Ge(100)-(2×1), with one SH and one H on each dimer, and every SH on the same side of the row, etch step (*Ge)2(*GeH)Ge(SH) + H2O(g) + H2O(g) → (*Ge)2Ge(OH)(SH) + *GeH2 + H2O(g) (H2O breaking the Ge-Ge dimer bond, with a second H2O as the proton's relay), at a site where one Ge atom starts bonded to S at 2.26, Ge at 2.45, Ge at 2.46, Ge at 2.50 Å, 1.28 nm² cell by HSE06-D3(BJ)//r²SCAN+rVV10 (remark: not checked against measurements) → E_coads of both molecules before reaction (negative if bound) -0.96 eV, ΔE_rxn (separated reactants → separated products) 0.07 eV, energy of the adsorbed products relative to the separated reactants, before desorption -0.28 eV, product desorption energy 0.34 eV
(10-10) face of α-quartz SiO2 carrying 7.6 vicinal silanol groups per nm², etch step (*O)3Si(OH) + HF(g) + H2O(g) → (*O)2SiF(OH) + *OH + H2O(g) (HF breaking the Si-O back bond, with H2O as the proton's relay), 1.31 nm² cell by HSE06-D3(BJ)//r²SCAN+rVV10 with a CCSD(T) cluster correction (remark: not checked against measurements) → E_coads (both molecules before reaction, negative when bound) -1.19 eV, ΔE (separated reactants → separated products) 0.35 eV, reaction energy ΔEr (free reactants to adsorbed products, desorption excluded) -0.06 eV